First-principles data

Formula & Space group & System & Method & Result \\
\hline
SrAg2GeSe2S2 & C2 & - & DFT-r2SCAN & electronic part of the relative permittivity (εel) 6.59; ionic contribution to the dielectric constant 7.59; refraction index 2.57; birefringence magnitude 0.286; normal-incidence reflectance below the band gap 0.193; electronic polarisability 30.1 Å³ per formula unit \\
Cu2Ga2Te3Se & C2 & - & r2SCAN and r2SCAN+rVV10 & electronic part of the relative permittivity (εel) 11.2; ionic contribution to the dielectric constant 1.98; refraction index 3.34; birefringence magnitude 0.071; normal-incidence reflectance below the band gap 0.291; electronic polarisability 37.6 Å³ per formula unit \\
Ba₂Te₃O₈ & C2/c, #15 & - & r2SCAN+rVV10 and r2SCAN & frequency of the strongest IR mode 249 cm-1; highest infrared intensity among the vibrational modes 899 km/mol; total IR intensity 6682 km/mol; max. polar LO freq. 783 cm-1 \\
Ba2Cu2AlF12 & P-1 & at 300 K & DFT-r2SCAN & phonon frequency below which 50% of the heat is carried 44 cm-1; phonon frequency below which 90% of the heat is carried 181 cm-1 \\